| crystal | space group | system | experimental value | functional | remark | mean electron effective mass [electron masses] |
|---|---|---|---|---|---|---|
| 3R-molybdenum disulfide | - | +4.5% shear strain between [11-20] and [0001] | MoS2 (P63/mmc): electron mass = 0.85 m_e (approximate, electron-doped surface layer, density of order 1e13 cm-2, ARPES) | rev-vdW-DF2 | doubtful | 0.65 |
| Ge2Nb2O7 | C2/m | - | - | DFT-r2SCAN | doubtful | 0.97 |
| CuSnGeO5 | C2/c | - | - | DFT-r2SCAN | doubtful | 1.52 |
| Cs4Li3AgTi2Te8 | C2 | -1% biaxial strain in the (001) plane | - | DFT-r2SCAN | doubtful: the k-points may have missed a band edge, or a crossing of bands | 2.07 |
| Ca2PtO4 | Cmmm | at 3 GPa | - | DFT-HSE06 | - | 1.06 |
| CaCu2In2S5 | P1 | - | - | DFT-r2SCAN | - | 0.17 |
| BaLaNSe | Pca21 | - | - | AM05 | - | 0.41 |
| C6H5BrN2 | P-1 | at 1 GPa | - | r2SCAN+D3(BJ) | doubtful | 2.70 |
| CdSiF6 | R-3 | - | - | MS2 | - | 0.59 |
| Ga2Al5P7 | R3m | - | - | DFT-PBEsol | - | 0.34 |
| SrCo2NiF8 | P2/m | - | - | DFT-r2SCAN | not the ground state; doubtful | 3.68 |
| NaNbS2 | P-6m2 | -2% biaxial strain in the (0001) plane | - | LDA+SOC | - | 0.47 |
| IrAuS4 | P2/m | +1.5% biaxial strain in the (001) plane | - | DFT-HSE06 | - | 0.50 |
| CsAlTe2 | C2/c | - | - | DFT-PBEsol | - | 0.76 |
| C26H20N2O4Te4 | C2/c | - | - | r2SCAN+D3(BJ) | - | 2.00 |
| cooperite (platinum(II) sulfide) | - | +1.5% biaxial strain in the (001) plane, other dimensions held | - | DFT-PBEsol | - | 1.04 |
| CH3N3O2Se | P-1 | - | - | HISS | doubtful | 3.37 |
| Ba3V2O8 | C2/m | - | - | DFT-r2SCAN | doubtful: two programs disagree under PBEsol | 2.17 |
| KH2PO3Se | Cm | +3.6% shear strain between [100] and [010] | - | DFT-r2SCAN | - | 0.44 |
| NaAc2FeO6 | Fm-3m | - | - | BEEF-vdW | not the ground state | 1.31 |
| PbZrN2 | R-3m | - | - | DFT (LDA) | doubtful: the gap is so narrow that the bands may be inverted | 1.37 |
| C4H8N2O3 | P2_1 | at 1 GPa | - | HSE06+D3 | - | 2.73 |
| sodium selenate | Cmcm | - | - | DFT-PBEsol | - | 0.55 |
| Cu2NbVO6 | R3 | -4.5% uniaxial strain along [0001], other dimensions held | - | EV93 | doubtful | 2.98 |
| Sn2Pb2GeSTe4 | Imm2 | -0.5% biaxial strain in the (001) plane | - | DFT-PBEsol | doubtful | 0.19 |
| CaIn2CdCl6 | R3 | - | - | AM05 | - | 1.00 |
| Hg3Zn4Te7 | R3m | R3m order with 43% unlike pairs | - | HLE16 | - | 0.08 |
| Ge2CdS2Te | P-3m1 | - | - | TASK | - | 0.17 |
| ordered RbTe0.5Se0.5S2 | P1 | - | - | DFT-r2SCAN | - | 0.82 |
| Rb2MgCdF6 | Fm-3m | -1% biaxial strain in the (001) plane | - | DFT-HSE06 | - | 0.53 |
| wolframite-type magnesium tungstate | P2/c | -0.5% uniaxial strain along [010] | - | SCAN | - | 2.32 |
| ordered Mg0.25Hg0.75Se0.5Te0.5 | Cmm2 | - | - | TASK | - | 0.09 |